First-principles data

When Ti2CuO5 (C2/c) is calculated with DFT (LDA), the highest spin moment of any atom is 0.548 Bohr magnetons.
We ran DFT (r2SCAN) on ZrBiLaSrO6 (R3) and found that its formation energy from the elements is -3.02 eV per atom.
We ran DFT-PBEsol on GaInSc4N2 (P-6m2) and found that its formation energy from the elements is -1.30 eV per atom.
We ran DFT (r2SCAN) on a (101) film of HfTiSi (about 10 Å thick (on the ordered crystal's own axes), with Zr for the outermost Ti) and found that its calculated bandgap is 0.00 eV.
When a substitutional Si impurity at the Al site (Si_Al) in AlAgRuMo5 (Pmm2) (substitution level 1/4) is calculated with PET-MAD-S 1.6 (machine-learned potential), the substitution energy E_sub is -0.12 eV.
We ran r²SCAN+rVV10 on a substitutional Cr impurity at the vanadium site (Cr_V) in SnVS2Se2 (P-3m1) (substitution level 1/4) and found that its lattice parameter along the a axis is 3.567 Å, its cell parameter along the c axis is 11.98 Å, its average distance from the impurity site to the 6 nearest atoms is 2.524 Å and its relative change in volume per atom is 0.086 %.
When AgCuPd3Sr (P63/mmc) is calculated with revTPSS, the mean density of states in a window of roughly ±0.4 eV centred on EF is 0.451 states/eV per atom.
We ran DFT-PBEsol on the (110) facet of chalcopyrite Ga0.5Al0.5As (18.0 Å slab) and found that its electron affinity is 4.31 eV.
We ran DFT (r2SCAN) on Au substituting for Si (site 2 of 2) in α-Si3N4 (P31c) (1 in 12) and found that its cell spin magnetic moment is 1 Bohr magnetons and its highest spin moment of any atom is 0.378 Bohr magnetons.
We ran SevenNet-0 (machine-learned potential) on the (11-20) surface of LaLuO3 (P3m1) (3.7 Å film) and found that its surface formation energy is 0.86 J/m2.
When the (110) facet of ZnCu2La3 (P4/mmm) (5.1 Å slab) is calculated with DFT-PBEsol, the calculated bandgap is 0.00 eV.
When RuMgLi2O4 (P2/m) is calculated with HSE12s (remark: doubtful), the calculated widest DOS gap near the Fermi level EF is 2.487 eV.